{"compound": "Si: silicon with 1 Ge and 1 Sb added, and 3 Si removed, in charge state −1, structure e40f38", "method": "PBEsol", "relative energy (starting structure = 0) [eV]": -1.20}